Computed values

Task: estimate the PBEsol result for ordered Mo0.5W0.5O3 (P4mm, no. 99) (remark: doubtful: the cell and its end members may not have kept one structure).
Answer: energy of mixing from WO3 and MoO3 in the P4/nmm structure 3.061 meV/atom